Simulation summary

## rhombohedral BaTiO3, point defect Cr_{i}
r2SCAN with HSE06 band edges results
remark: a lower state may be missing; less sure for a partly filled d or f shell; a charge may not be stable; the host's gap is unsure
transition level above valence band (+4/+3): 1.07 eV
transition level below conduction band (+4/+3): 2.89 eV

## gaseous methylaluminium (AlMe), Al atom (bonded to C), isolated molecule
HSE06 ΔSCF on r2SCAN+rVV10 geometries results
remark: its lab check passed, but lacked some of these elements
core-level Al 2p3/2 binding-energy shift (relative to Al bonded to 3 Cl in gaseous AlCl3): -1.83 eV

## clean Cu(111) surface after uptake of 4.6 I atoms/nm², removal of one surface atom as CuI(g), surface area of 0.66 nm² per cell
RPBE//r2SCAN+rVV10 results
remark: not checked against measurements; an upper bound
removal energy (at the easiest site found, with any ligands taken from the surface): 2.84 eV

## Al0.83Sc0.17N (wurtzite), In content 2.08% of cation sites, zero external stress, random alloy modelled by one Al39Sc8InN48 SQS
HSE06 on r2SCAN+rVV10 geometries results
remark: this method missed its lab check
calculated band gap (counting any defect levels): 5.07 eV

## formation of CoO(CO)3 and N2 from Co(CO)3 and N2O by gas-phase O-atom transfer
PBE0-D3(BJ)//ωB97X-D3(BJ) results
remark: the same calculation in ωB97M-V missed its lab check on transition metals' reaction enthalpies
reaction enthalpy at 298 K: -64.1 kJ/mol

## 4H-SiC, point defect V_{Si}, 4H polytype, charge -3, spin 1/2, on the quasi-cubic site of Si, about Cs symmetry, nucleus: C with 3 Si at 1.78 to 1.79 Å, 3.39 Å from the atom with the most spin
r2SCAN on HSE06 geometries results
net spin on the atom (in its Voronoi cell): 0.015 electrons

## a-InGaZnO4 (cooling rate 270 K/ps), In atom (bonded to 6 O; 3.57 Å from the defect) at interstitial H (charge -1; as H on metal; nearest metals Zn at 1.7 Å, In at 1.8 Å, Ga at 3.0 Å, Zn at 3.0 Å and Ga at 3.5 Å)
HSE06 on r2SCAN geometries results
remark: such values missed their lab check, which had only other elements; a learned potential made the glass; usually not the lowest form at this charge
quadrupole coupling C_Q of ¹¹⁵In: 241 MHz

## amorphous indium gallium oxide with an atomic In:Ga ratio of 1:1, O atom (bonded to 3 In and 1 Ga at 1.85 to 2.43 Å), no defects, quench #4
LAK on r2SCAN geometries results
remark: such values missed their lab check; a learned potential made the glass
quadrupole coupling C_Q of ¹⁷O: -2.85 MHz

## alpha-quartz SiO2 (P3221), Cd on Si's site, net spin 0 μB at charge 0 and 1 μB at charge -1
HSE06 + one-dimensional multiphonon theory results
remark: it has rearranged away from the named sites; a lower electronic state was found; the carrier changes its orbital on the way; one vibration describes it poorly; near or past the s-wave limit, so it only shows fast capture; such values missed their lab check badly, and real capture can be far faster
direct multiphonon capture cross-section at 300 K (hole capture at charge -1): 1.5e-11 cm²
direct multiphonon capture cross-section at 150 K (hole capture at charge -1): 3.2e-11 cm²
direct multiphonon capture cross-section at 450 K (hole capture at charge -1): 9.6e-12 cm²
direct multiphonon capture coefficient at 300 K (hole capture at charge -1): 8.6e-05 cm³/s
activation energy of the capture cross-section near 300 K (hole capture at charge -1): -0.03 eV

## a-In–Ga–Zn–O with cation ratio In:Ga:Zn = 4:1:1, O atom (bonded to 4 In; 3.01 Å from the defect) at interstitial H (charge +1; as a hydroxyl; nearest metals In at 2.7 Å, In at 2.8 Å, In at 2.9 Å, In at 3.0 Å and In at 3.1 Å)
LAK on r2SCAN geometries results
remark: such values missed their lab check; a learned potential made the glass; includes a lasting rearrangement of the glass
quadrupole coupling C_Q of ¹⁷O: 1.78 MHz

## Al8Mo3 (C2/m, monoclinic), point defect Al_{i}, unit cell angle β = 101°
DFT-r2SCAN results
remark: not checked against measurements; the path runs obliquely to this direction
migration volume (along c): 1.2 Å³
Vineyard attempt frequency (along c): 3.2 THz
magnitude of the saddle's imaginary frequency (along c): 3.5 THz

## Zn2SiO4 (amorphous), reaction Zn-O + H2O → Zn-OH + H-O of one molecule with one Zn-O bond, at one 1.93 Å bond picked for a low transition state, with the attacked Zn bonded to 4 O, and the leaving O to 1 Si and 2 Zn at angles of 107° and 117° to the bond, with the molecule beside it, before it reacts
r2SCAN+rVV10 results
remark: a learned potential made the glass; other bonds change too
distance from the attacked Zn to the leaving O: 1.91 Å
distance from the attacked Zn to the molecule's O: 4.16 Å
distance from the molecule's O to the transferred H: 0.98 Å
distance from the leaving O to the transferred H: 3.85 Å

## monolayer of SnSe isostructural with SnS, with -4% biaxial strain applied, after relaxing an initially polar structure
DFT-PBEsol results
remark: not checked against measurements; it has no polar well
lattice constant along the armchair axis: 4.067 Å
lattice constant along the zigzag axis: 4.068 Å
thickness between its outer atomic planes: 3.29 Å
polar displacement of the metals along the armchair axis: 0.002 Å
2D stress along the armchair axis (positive if tensile): -1.74 N/m
2D stress along the zigzag axis (positive if tensile): -1.74 N/m

## gas-phase reaction Ru(C2H5)Cp(CO)2 + Si(NH2)4 → Ru(NHSi(NH2)3)(C2H5)(CO)2 + CpH, second reactant: a molecular model of an amino group; surface modeled: silicon nitride
ωB97X-V results
remark: the new group bends back onto the metal, which a surface may not allow
Ru-N distance (new bond in the first product): 2.02 Å
Ru-N Mayer bond order (new bond in the first product): 0.63
Hirshfeld charge on the Ru in the first product: 0.37 e

## (0001)-oriented β-Si3N4 with 6.0 NH2 and 6.0 NH surface species per nm², band of the bend of NH bonded to two Si (the lower in wavenumber of 2 such; one mode per cell) at the reacting site before the step N-H* + Hf(NEtMe)4 → N-Hf(NEtMe)3* + HNEtMe, in-plane cell area of 1.5 nm²
r2SCAN+rVV10 results
share of the named motion in the band: 74 %

## CsCl-type NiAl Σ3 (111)[1-10] symmetric tilt boundary with Cl replacing Al, solute coverage 1.76 atoms/nm²
DFT-r2SCAN results
shortest Cl-Ni distance: 2.32 Å
shortest Cl-Al distance: 2.81 Å
Bader charge of the Cl solute: -0.70 e
expansion normal to the boundary, relative to the clean one: 0.10 Å